Computed values

An O atom (bonded to 1 In, 1 Ga and 1 Zn; 2.86 Å from the defect) at interstitial H (charge -1; as H on metal; nearest metals Zn at 1.7 Å, Zn at 1.8 Å, In at 3.1 Å, In at 3.4 Å and Zn at 3.7 Å) in InGaZnO4 in a low-density amorphous state at 5.24 g/cm³ was studied in DFT (r2SCAN) (remark: such values missed their lab check; a learned potential made the glass; the structure isn't a minimum in HSE06; usually not the lowest form at this charge; includes a lasting rearrangement of the glass), where its ¹⁷O QCC (C_Q) equals 4.54 MHz and its EFG asymmetry parameter η equals 0.45.